First-principles data

## β-Si3N4(0001) with 6.0 NH2 and 6.0 NH per nm², band of the antisymmetric stretch of H bonded to two B (one mode per cell) at the reacting site after the step N-H* + B2H6 → N-B2H5* + H2, 1.5 nm² cell
r2SCAN+rVV10 results
remark: not checked against measurements; the product may have lower forms
infrared intensity I_⊥ (per cell, field perpendicular to the surface plane): 1.5 km/mol

## bare Ir(111), band of the symmetric N-H stretch of NH2 bonded to two Ir (2 modes per cell) at the reacting site after the step N2H4 → NH2* + NH2* (N2H4 dissociates at its N-N bond), 1.0 nm² cell
r2SCAN+rVV10 results
remark: not checked against measurements; the product may have lower forms
infrared intensity I_⊥ (per cell, field perpendicular to the surface plane): 1.1 km/mol

## hydroxylated α-Al2O3(0001), with 15.3 bridging OH per nm², band of the symmetric Al-O stretch of OH bonded to two Al and Ru (mixed with the Al-O stretch of O bonded to two Al and Ru; one mode per cell) at the reacting site after the step O-H* + RuCp2 → O-Ru(C5H5)* + CpH, 1.4 nm² cell
r2SCAN+rVV10 results
remark: not checked against measurements; the product may have lower forms; less sure, as it couples to atoms that were held
infrared intensity I_⊥ (per cell, field perpendicular to the surface plane): 56 km/mol

## θ_O = 0.5 ML on Mo(110), threefold hollow sites, (2×1), band of the antisymmetric N-H stretch of NH2 bonded to Mo and N (one mode per cell) at the reacting site after the step N2H4 → NHNH2* + H* (N2H4 dissociates at a bond to H), simulation cell of 1.1 nm²
r2SCAN+rVV10 results
remark: not checked against measurements; the product may have lower forms
infrared intensity I_⊥ (per cell, field perpendicular to the surface plane): 0.3 km/mol